pristine TiN(100), reaction HCOOH → O2CH* + H* (by O-H scission, with the H going to the surface's N), 1.16 nm² surface unit cell; r2SCAN+rVV10 (remark: not checked against measurements); E(adsorbed products) − E(separated reactants): -1.89 eV
HfHCl* → HfCl* + H* on Hf/N-terminated HfN(100); r2SCAN+rVV10//rev-vdW-DF2 (remark: this method puts whole depositions too far uphill; the program warned about an electronic state); surface reaction energy ΔE, each adsorbate in its own cell: 0.86 eV
elementary step CNH* + * → NH* + C* on W(110); RPBE//rev-vdW-DF2 (remark: not checked against measurements); surface reaction energy ΔE, each adsorbate in its own cell: -1.13 eV
surface reaction CHC(O)CHC(C)O_ads → CC(O)CHC(C)O_ads + H_ads on single-crystal Rh(211); rev-vdW-DF2 (remark: not checked against measurements); surface reaction energy ΔE, each adsorbate in its own cell: -0.59 eV